First-principles data

| Crystal | Space group | Theory | Remark | E_mix (ref. CdHgZn2S4 and CdHgZn2Se4, both R3m) [meV per atom] |
|---|---|---|---|---|
| Cd2Hg2Zn4Se7S | #6 | HSE06 | doubtful: it includes the strain energy of another functional's geometry | -4.173 |